First-principles data

We ran rev-vdW-DF2 on CH3C(CH3)NH(ads) on Mo(321) and found that its closest C(ads)–Mo(surf) contact is 2.22 angstrom, its closest N(ads)–Mo(surf) contact is 2.10 angstrom, its C–C bond length in the adsorbate is 1.51 angstrom and its internal C-N bond length of the adsorbate is 1.42 angstrom.